First-principles data

| Compound | Symmetry | System | Method | Result |
|---|---|---|---|---|
| tetragonal KNaPo | P4/nmm, tetragonal | - | HSE06+BSE | median photon energy hν for optical transitions 3.630 eV |
| orthorhombic Ag$_{2}$AsF$_{5}$O | Imm2, orthorhombic | +2% (001) biaxial strain, out-of-plane dimension fixed | r²SCAN | median photon energy hν for optical transitions 10.51 eV; strain energy 2.649 meV atom⁻¹; average in-plane normal stress (+ tensile, − compressive) 1.732 GPa |
| orthorhombic LaOS | Cmce, orthorhombic | - | PBEsol | median photon energy hν for optical transitions 6.479 eV |
| monoclinic Cu$_{2}$O$_{3}$S | P2$_{1}$/c, monoclinic | - | mBJ | median photon energy hν for optical transitions 7.331 eV |
| wurtz-stannite Ag$_{2}$CdGeS$_{4}$ | - | - | r²SCAN | median photon energy hν for optical transitions 5.727 eV |
| orthorhombic O$_{6}$Sb$_{2}$Se | Ccce, orthorhombic | - | TASK | median photon energy hν for optical transitions 7.093 eV |
| InSnO3 | P-31m | -2.4% biaxial strain in the (0001) plane, other dimensions held | r²SCAN | median photon energy hν for optical transitions 7.265 eV; strain energy 16.75 meV atom⁻¹; average in-plane normal stress (+ tensile, − compressive) -6.411 GPa |
| orthorhombic ordered Mg$_{0.5}$Cd$_{0.5}$Se$_{0.25}$Te$_{0.75}$ | Amm2, orthorhombic | - | HSE06+BSE | median photon energy hν for optical transitions 4.434 eV |
| HfSe3 | P21/m | - | r2SCAN+D3(BJ) | median photon energy hν for optical transitions 4.476 eV |
| monoclinic BiInO$_{7}$Si$_{2}$ | C2, monoclinic | - | PBEsol | median photon energy hν for optical transitions 8.289 eV |
| cubic Kr | Im-3m, cubic | - | G0W0+BSE | median photon energy hν for optical transitions 13.53 eV |
| Ru2As3P | Pm | - | r²SCAN | median photon energy hν for optical transitions 3.755 eV |
| Mg2ZrTiO6 | R3 | - | HSE06+BSE | median photon energy hν for optical transitions 7.872 eV |
| tetragonal In$_{2}$O$_{6}$Sr$_{3}$ | I4/mmm, tetragonal | - | r²SCAN | median photon energy hν for optical transitions 8.178 eV |
| monoclinic ordered In$_{0.5}$Al$_{0.5}$Cl$_{3}$ | C2, monoclinic | +0.5% [100] uniaxial strain | EV93 | median photon energy hν for optical transitions 9.824 eV |
| cubic Ba$_{2}$MgO$_{6}$Se | Fm-3m, cubic | - | OFR2 | median photon energy hν for optical transitions 9.078 eV |
| orthorhombic ordered Mg$_{0.5}$Cd$_{0.5}$Te | Amm2, orthorhombic | +3% [010] uniaxial strain | HSE06+BSE | median photon energy hν for optical transitions 4.394 eV |
| trigonal Bi$_{2}$O$_{6}$Sr | P-31m, trigonal | +2% [11-20] uniaxial strain | MS1 | median photon energy hν for optical transitions 6.992 eV; strain energy 2.124 meV atom⁻¹; stress along the uniaxial loading direction (positive for tension) 2.236 GPa |
| rhombohedral O$_{3}$PbTi | R3m, rhombohedral | lattice fixed to that of PbHfO$_{3}$ | DSH | median photon energy hν for optical transitions 8.037 eV |
| thortveitite-type Ge$_{2}$O$_{7}$Sc$_{2}$ | - | pressurized to 3 GPa | r²SCAN | median photon energy hν for optical transitions 9.401 eV |
| orthorhombic O$_{6}$Sb$_{2}$Te | Aea2, orthorhombic | - | r²SCAN | median photon energy hν for optical transitions 6.719 eV |
| tetragonal O$_{10}$Sr$_{4}$Zr$_{3}$ | I4/mmm, tetragonal | - | PBEsol | median photon energy hν for optical transitions 7.959 eV |
| monoclinic CdGaN$_{3}$Si | Cc, monoclinic | lattice fixed to that of ZnGaSiN$_{3}$ | HSE06+BSE | median photon energy hν for optical transitions 8.410 eV |
| monoclinic Cl$_{4}$FrK$_{2}$Rb | P2/m, monoclinic | lattice fixed to that of CsRbK$_{2}$Cl$_{4}$ | r²SCAN | median photon energy hν for optical transitions 11.13 eV |
| tetragonal AgSe$_{8}$Y$_{5}$ | I-4, tetragonal | +3.38% [001]/[100] shear strain | PBEsol | median photon energy hν for optical transitions 3.973 eV; strain energy 2.383 meV atom⁻¹; shear stress 1.001 GPa |
| Pb6S2SeTe3 | C2/m | +1.5% biaxial strain in the (001) plane | rMGGAC | median photon energy hν for optical transitions 3.010 eV |
| delafossite AgAlO$_{2}$ | R-3m, rhombohedral | +0.75% [11-20] uniaxial strain | PBEsol | median photon energy hν for optical transitions 4.843 eV; strain energy 0.453 meV atom⁻¹; stress along the uniaxial loading direction (positive for tension) 2.001 GPa |
| trigonal ordered Hg$_{0.125}$Zn$_{0.875}$S$_{0.875}$Se$_{0.125}$ | P3m1, trigonal | - | PBEsol | median photon energy hν for optical transitions 5.563 eV |
| orthorhombic AlCuS$_{2}$ | Pmn2$_{1}$, orthorhombic | - | r²SCAN | median photon energy hν for optical transitions 6.136 eV; ΔE vs. I-42d order 102.5 meV atom⁻¹ |
| monoclinic AgCaLaSe$_{3}$ | P2$_{1}$/m, monoclinic | - | PBEsol | median photon energy hν for optical transitions 4.494 eV; directional harmonic mean hole mass ⟨1/m$_{h}$*⟩⁻¹ 0.861 m_0 |
| cubic Xe | Im-3m, cubic | - | LAK | median photon energy hν for optical transitions 10.40 eV |
| wadsleyite (Mg$_{2}$O$_{4}$Si) | - | - | r²SCAN | median photon energy hν for optical transitions 13.53 eV |